First-principles data

With PBEsol, we obtain for the (100) surface plane of LaPt₂TiZn in I-4m2 (film thickness 6.0 Å) a work function Φ of 3.7 eV.
Calculations on a (10-10) film of Ba5Ca (about 13 Å thick ({11-20} on the underlying hexagonal axes), with La for the outermost Ba) with SOGGA yield a work function Φ of 2.8 eV.
With PBEsol, we obtain for the (010) surface plane of Al₂Sn₄Sr₃ in C2/m (film thickness 6.8 Å) a work function Φ of 3.5 eV.
Calculations on the (0001) surface of Ba4Zn2In in R-3m (9.3 Å film) with r²SCAN+SOC yield a work function Φ of 2.2 eV.